ZnIn2SnO6 (R3); an optimally tuned hybrid with spin-orbit coupling; calculated energy band gap 3.5 eV
MgBeSe₂ (I-42d); evGW0; calculated energy band gap 4.7 eV